ZrO2 (polar orthorhombic, Pca2_1) with Mg on 3.12% of cation sites and O-site vacancies of which 1.56% of O sites are compensating and 3.12% uncompensated, fully relaxed, one Zr31MgO61 special quasirandom structure (SQS), single-domain, x_1 along the long axis and x_3 along P, with P referenced to fluorite | DFT (LDA) (remark: not checked against measurements; functionals disagree widely) | piezoelectric constant d33: -4.8 pm/V | piezoelectric constant d33,f of a clamped film (along c): -5.04 pm/V
polar orthorhombic (Pca21) Hf0.5Zr0.5O2 with La on 12.5% of the cation sites and Mo on 6.25% of the cation sites, stress-free, one quasi-random Hf13Zr13La4Mo2O64 cell, single domain, axis 1 the long one and 3 along the polarization as counted from fluorite | DFT (LDA) (remark: not checked against measurements; uncertain, as one strain is very soft) | piezoelectric constant d33: -6.9 pm/V | piezoelectric constant d31: 0.8 pm/V | piezoelectric constant d32: 2.5 pm/V | piezoelectric constant d15: 1.5 pm/V | piezoelectric constant d24: 23.4 pm/V
o-ZrO2 (Pca2_1) anion-doped with S on 1.56% of the anion sublattice, mechanically free, Zr32O63S cell, monodomain, long axis as 1, polarization as 3, sign of P taken from the fluorite reference | DFT (LDA) (remark: not checked against measurements) | piezoelectric constant d33: -3.8 pm/V | piezoelectric constant d31: -0.6 pm/V | piezoelectric constant d32: -2.9 pm/V | piezoelectric constant d15: -2.1 pm/V | piezoelectric constant d24: 9.2 pm/V | piezoelectric constant d33,f of a clamped film (along c): -5.08 pm/V
Ca and Ge co-doped wurtzite GaN (4.17% and 4.17% of cation sites, respectively), no applied stress, one SQS realization with cell contents Ga44Ca2Ge2N48, uniformly poled (one domain) | DFT (LDA) (remark: the same calculation in r2SCAN+rVV10 missed its lab check) | piezoelectric constant d33: 3.2 pm/V | piezoelectric constant d31: -1.7 pm/V | piezoelectric constant d15: -3.8 pm/V | piezoelectric constant d33,f of a clamped film (along c): 2.24 pm/V
wz-ZnS with a cation-site Cd concentration of 41.7%, no applied stress, one SQS realization with cell contents Zn28Cd20S48, uniformly poled (one domain) | DFT-HSE06 (remark: not checked against measurements) | piezoelectric constant d33: 3.8 pm/V | piezoelectric constant d31: -2.2 pm/V | piezoelectric constant d15: -5.8 pm/V | piezoelectric constant d33,f of a clamped film (along c): 2.26 pm/V
polar orthorhombic (Pca21) Hf0.5Zr0.5O2 with Mg on 6.25% of the cation sites and Nb on 12.5% of the cation sites, fully relaxed, one Hf13Zr13Nb4Mg2O64 special quasirandom structure (SQS), single-domain, x_1 along the long axis and x_3 along P, with P referenced to fluorite | DFT-r2SCAN (remark: not checked against measurements) | piezoelectric constant d33: -1.7 pm/V | piezoelectric constant d31: -7.5 pm/V | piezoelectric constant d32: -2.2 pm/V | piezoelectric constant d15: -5.0 pm/V | piezoelectric constant d24: 8.5 pm/V | piezoelectric constant d33,f of a clamped film (along c): -4.03 pm/V